First-principles data

Compound  Symmetry  System  Functional  Remark  Result
clean m-HfO2(001)  -  surface O atom (bonded to 2 Hf, and to Si of the adsorbate; 0.1 Å below the adsorbate-free surface's top heavy atom) beside intact adsorbed trisilylamine, coverage 0.95 × 10¹⁴ cm⁻²  r²SCAN ΔSCF on r²SCAN+rVV10 geometries  its lab check passed, but had no case like this; the surface is metastable, as it has a lower form; at best metastable, as a reacted form is lower; a bond of the surface opens  BE(O 1s) relative to E_vac of the surface prior to adsorption (single-line experimental calibration) 536.84 eV; binding energy offset of the oxygen 1s photoemission peak from the substrate's own peak 0.79 eV; initial-state O 1s chemical shift referenced to the substrate signal 0.40 eV; O 1s XPS shift due to final-state effects, measured from the substrate's own peak 0.39 eV
amorphous InGaZnO4  -  Ga atom (bonded to 4 O; 2.34 Å from the defect) at interstitial H (charge +1; as a hydroxyl; nearest metals Ga at 2.3 Å, In at 2.5 Å, Zn at 2.5 Å, In at 2.8 Å and In at 3.4 Å)  HSE06 on r²SCAN geometries  such values missed their lab check; a learned potential made the glass; includes a lasting rearrangement of the glass  ⁷¹Ga C_Q 14.4 MHz
4H-SiC  -  Be_Si, polytype: 4H, charge: 0, electron spin: 1, site: hexagonal Si, symmetry: ~Cs  HSE  such values missed their lab check; not corrected for spin contamination  electron spin dipole-dipole part of the fine-structure parameter D 2030 MHz; magnitude of the zero-field splitting parameter E (spin-spin contribution only) 423 MHz
diamond cubic Si  Fd-3m, #227  In_Si-Cr_i associate, charge +1, spin 2, about Cs symmetry, nucleus: Si with 3 Si at 2.34 to 2.36 Å, 1 In at 2.67 Å and 1 Cr at 2.71 Å, 2.71 Å from the atom with the most spin, mean of 2 alike  DD-PBE0 on HSE06 geometries  -  Voronoi spin population of the atom -0.011 electrons
amorphous In-Zn mixed oxide with a molar In-to-Zn ratio of 1:3  -  O atom (neighbours Zn at 1.94 Å (which has 4 O), Zn at 1.99 Å (4 O), Zn at 2.06 Å (4 O), Zn at 2.07 Å (4 O); 3.94 Å from the defect) at an O vacancy (charge 0; the missing O was bonded to 4 Zn; nearest metals Zn at 1.2 Å, Zn at 1.5 Å, Zn at 2.6 Å, Zn at 3.0 Å and Zn at 3.0 Å)  HSE06 ΔSCF on r²SCAN geometries  not checked against measurements; a learned potential made the glass; it may ionize in a larger cell; includes a lasting rearrangement of the glass  ΔBE(O 1s) relative to the O mean in the defect-free film 0.11 eV
CoSi  P213  Cl migration by the interstitial mechanism, at the highest saddle for diffusion in three dimensions, Cl next to 2 Co and 3 Si, host Co displaced off the lattice sites  r²SCAN  -  shortest chlorine-cobalt distance 1.99 Å; shortest chlorine-silicon distance 2.08 Å; d(Cl–V_Co) with the vacancy at the nearest ideal Co site 1.25 Å
monoclinic (P21/c) Hf0.5Zr0.5O2 with Al on 6.25% of cation sites and F on 3.12% of anion sites  -  cell and ions relaxed to zero stress, single Hf15Zr15Al2O62F2 SQS cell  HSE06 on r²SCAN+rVV10 geometries  not checked against measurements  ΔE_HOMO relative to the polar Pca2_1 phase, aligned at the anions 0.06 eV; conduction-band offset relative to the polar Pca21 phase (anion-aligned) -0.23 eV
gaseous PH2(vinyl)  -  name: vinylphosphine  binary-encounter-Bethe (BEB) theory on G0W0 levels//ωB97X-D3(BJ)  not checked against measurements  total ionisation cross section σ_ion for 10 eV electrons 0.0144 Å²; total ionisation cross section σ_ion for 12 eV electrons 0.580 Å²; total ionisation cross section σ_ion for 15 eV electrons 1.80 Å²; total ionisation cross section σ_ion for 20 eV electrons 4.09 Å²; total ionisation cross section σ_ion for 30 eV electrons 7.27 Å²; total ionisation cross section σ_ion for 50 eV electrons 9.51 Å²